DFT results

Q: What does DD-r²SCANH with spin-orbit coupling give for orthorhombic Zn3SeS2 (Pmn21)?
A: The calculated band gap is 3.1 eV.

Task: estimate the GW (G0W0@r²SCAN) result for orthorhombic sodium thioarsenate (Pmn21) (start: r²SCAN).
Answer: calculated band gap 4.6 eV

Q: What does DD-r²SCANH with spin-orbit coupling give for monoclinic strontium bismuth tantalum oxide (Sr2BiTaO6) (P21/c)?
A: The calculated band gap is 3.5 eV.

Task: estimate the GW (G0W0@r²SCAN) result for triclinic Ta2H7SiAs3O18 (P1) (start: r²SCAN).
Answer: calculated band gap 6.7 eV

Task: estimate the HSE result for tetragonal calcium tin telluride (CaSnTe2) (P4/nmm).
Answer: calculated band gap 0.9 eV

Q: What does r²SCAN+rVV10 give for LuInSe2 (R-3m)?
A: The calculated band gap is 0.7 eV.

Task: estimate the r²SCAN result for cubic LiHoIn2 intermetallic (Fm-3m) (remark: 4f levels left out).
Answer: calculated band gap 0.0 eV

Task: estimate the HSE result for tetragonal RbIn4BrCl4 (P4).
Answer: calculated band gap 2.3 eV

Q: What does GGA-PBE give for rhombohedral platinum thallium indium selenide (Pt3TlInSe2) (R-3m)?
A: The calculated band gap is 0.0 eV.

Task: estimate the r²SCAN result for orthorhombic barium vanadium nitride (BaVN2) (Cmce).
Answer: calculated band gap 0.3 eV

Task: estimate the HSE result for rhombohedral BaSnSbH (R3m).
Answer: calculated band gap 0.8 eV

Task: estimate the HSE result for monoclinic Li3MoO4(OH) (Cc).
Answer: calculated band gap 4.2 eV

Task: estimate the GW (G0W0@r²SCAN) result for Na2Sr2O3 (R-3m) (start: r²SCAN).
Answer: calculated band gap 5.4 eV

Task: estimate the G0W0 with spin-orbit coupling result for monoclinic InGa11B4O24 (Pm).
Answer: calculated band gap 5.5 eV

Task: estimate the HSE result for trigonal cadmium metaarsenate (P-31m).
Answer: calculated band gap 4.2 eV

Task: estimate the HSE result for orthorhombic CuHgSI (Pna21).
Answer: calculated band gap 1.8 eV